AM05 predicts that neutral antisite scandium on the yttrium sublattice (ScY) in In2ScYN4 [R-3m] (32-atom cell, from the pure elements) (remark: doubtful: it includes the strain energy of another functional's geometry) has a formation energy of -0.02 eV.